Simulation summary

Sc2InN3 [#139], at 20 GPa by revPBE0 -> theoretical bandgap 2.2 eV
Ca2CuAuN [#123] by DFT (r2SCAN) (remark: doubtful) -> room-temperature resistivity 16 μΩ-cm
Ta2AgAl5 [P4/mmm] by SevenNet-0 (machine-learned potential) (remark: without LO-TO splitting) -> highest-frequency Γ mode without LO–TO splitting 295 cm-1
ZrV4W [#216], at 3 GPa by HISS (remark: without LO-TO splitting) -> highest-frequency Γ mode without LO–TO splitting 313 cm-1